crystal	symmetry	case	functional	surface energy per unit area [J m-2]
tetragonal ordered Zr₀.₈Ti₀.₂In(110) slab	P4/mmm	6.5 Å film	PET-OMAD-S (machine-learned potential)	1.35
rhombohedral Co₄Rh(10-11) slab	R-3m	8.8 Å film	MACE-MPA-0 (machine-learned potential)	2.30